First-principles data

Q: What does r2SCAN meta-GGA give for Ta₃₆Si₁₄N₅₀ (amorphous) (spin-restricted, neighbours counted up to 0.45 Å beyond the summed covalent radii) (remark: a learned potential made the glass)?
A: The mean N–Si separation of neighbouring atoms is 1.76 Å, the average Si–Si bond length is 2.46 Å, the mean N–Ta separation of neighbouring atoms is 2.16 Å, the mean Si–Ta separation of neighbouring atoms is 2.83 Å and the average Ta–Ta bond length is 3.23 Å.